DFT results

| Crystal | Space group | Case | Theory | Remark | Surface energy σ [J m-2] |
|---|---|---|---|---|---|
| orthorhombic Hg2ZnTe3 | Imm2 | (0 1 0) slab, 13.8 Å thin film | DFT (PBEsol) | doubtful: it includes the strain energy of another functional's geometry | 0.18 |
| trigonal GaAlNAs | P3m1 | (11-20) slab, 5.3 Å thin film | DFT (LDA) | doubtful: it includes the strain energy of another functional's geometry | 0.62 |
| monoclinic In2GaAl2P5 | Cm | (0 1 0) slab, 4.0 Å thin film | DFT (PBEsol) | - | 0.67 |
| trigonal InGaAlP3 | P3m1 | (11-20) slab, 7.9 Å thin film | DFT (LDA) | doubtful: it includes the strain energy of another functional's geometry | 0.89 |
| zinc-blende mercury(II) selenide | - | (1 1 0) slab, 20.0 Å thin film | PET-OMat-S+D3(BJ) (machine-learned potential) | - | 0.31 |
| monoclinic SiGe2N4 | P2_1/m | (0 1 0) slab, 4.5 Å thin film | DFT (PBEsol) | - | 2.46 |
| EuGe2-type calcium disilicide | - | (11-20) slab, 9.7 Å thin film | PET-MAD-S 1.6 (machine-learned potential) | - | 0.77 |
| orthorhombic NbWO4 | Cmmm | (1 0 0) slab, 10.6 Å thin film | DFT (r2SCAN) | doubtful: it includes the strain energy of another functional's geometry | 1.73 |
| In2PSb | R3m | (11-20) surface, 4.4 Å film | SevenNet-l3i5 (machine-learned potential) | - | 0.32 |
| hexagonal BeTiB | P-6m2 | (11-20) slab, 6.6 Å thin film | DFT (LDA) | doubtful: it includes the strain energy of another functional's geometry | 3.60 |
| SnO2 | P3221 | (0001) surface, 8.5 Å film | SevenNet-l3i5 (machine-learned potential) | - | 0.42 |
| orthorhombic CaZrO3 | Pnma | (100) surface, 5.8 Å film | SevenNet-0 (machine-learned potential) | - | 1.00 |
| tetragonal TiBrCl | P4/nmm | (1 0 0) slab, 4.6 Å thin film | DFT (PBE) | - | 0.13 |
| Ru | Fm-3m | (111) surface, 13.0 Å film | DFT (PBEsol) | - | 2.74 |
| monoclinic InGa2Al2As5 | Cm | (0 1 0) slab, 6.2 Å thin film | DFT (r2SCAN) | doubtful: it includes the strain energy of another functional's geometry | 0.78 |
| orthorhombic TiMoCu2 | Pmn2_1 | (1 0 0) slab, 4.4 Å thin film | MACE-MPA-0 (machine-learned potential) | - | 1.53 |